Simulation summary

[r2SCAN] Cu3Au-type CdPt3, point defect v(Pt)×, 32-atom cell, Pt-rich: formation enthalpy = 1.11 eV
[PBEsol] proustite (silver thioarsenite), point defect v(S)×, 28-atom cell, from the pure elements: formation enthalpy = 1.42 eV
[PBEsol] Ba2YTi3O8 in P4/mmm, neutral Ti vacancy (5-fold site), 28-atom cell, from the pure elements (remark: doubtful: it includes the strain energy of another functional's geometry): formation enthalpy = 2.55 eV
[PBE+D3(BJ)] TaNbTe4 in P-6m2, neutral Te vacancy (next to 3 Ta), 24-atom cell, from the pure elements: formation enthalpy = 2.80 eV